Simulation summary

diamond cubic Si in Fd-3m, Ag on Si's site, charge -2, spin 1/2, about C1 symmetry by r2SCAN on HSE06 geometries => net unpaired spin on all silver atoms combined 0.16 electrons, net unpaired spin on all silicon atoms combined 0.84 electrons
α-quartz SiO2 in P3221, Ag on Si's site, charge -2, spin 1/2, about C2 symmetry by PBEsol on HSE06 geometries => net unpaired spin on all silver atoms combined 0.50 electrons, net unpaired spin on all oxygen atoms combined 0.48 electrons, net unpaired spin on all silicon atoms combined 0.02 electrons